formula; space group; system; method; remark; result
β-Si3N4; -; Bi_Si defect, q = -1; DFT (r2SCAN); such values missed their lab check; initial-state N 1s core-level shift ΔEB with respect to the perfect crystal for the atom at 5.3 Å from the defect centre -0.83 eV
alpha-GaN; -; O_i defect, q = -2; DFT (r2SCAN); such values missed their lab check; "mean initial-state N 1s binding energy shift of 3 atoms at 2.4 Å from the defect centre, relative to the pristine crystal -1.42 eV; mean initial-state N 1s binding energy shift of 3 atoms at 2.5 Å from the defect centre, relative to the pristine crystal -1.48 eV"
BN; F-43m; O on N's site next to a vacancy of B, charge -2; DFT (r2SCAN); such values missed their lab check; "mean initial-state N 1s binding energy shift of 3 atoms at 2.1 Å from the defect centre, relative to the pristine crystal -3.85 eV; mean initial-state N 1s binding energy shift of 3 atoms at 3.2 Å from the defect centre, relative to the pristine crystal -0.84 eV"
wurtzite AlN; P63mc, No. 186; H_i-Ge_Al pair, q = 0; DFT (r2SCAN); such values missed their lab check; "mean N 1s BE shift vs. defect-free bulk in the initial-state approximation (2 atoms 1.9 Å from the defect centre, lower-valued of 2 groups at this distance) 0.41 eV; initial-state chemical shift of the nitrogen 1s binding energy, referenced to the perfect lattice, for the atom with the higher value of 2 distinct kinds lying 1.9 Å from the centre of the defect 0.63 eV; mean initial-state N 1s binding energy shift of 2 atoms at 2.8 Å from the defect centre, relative to the pristine crystal -0.11 eV; nitrogen 1s initial-state core-level shift (CLS) in binding energy with respect to the pristine crystal, for the one atom with the lower value among 2 inequivalent types 2.9 Å from the center of the defect -0.34 eV; initial-state chemical shift of the nitrogen 1s binding energy, referenced to the perfect lattice, for the atom with the higher value of 2 distinct kinds lying 2.9 Å from the centre of the defect 0.59 eV"